Simulation summary

When SnWMoS6 (space group Cm) is calculated with mBEEF (remark: doubtful: it includes the strain energy of another functional's geometry), the formation energy from the elements is -0.44 eV atom⁻¹.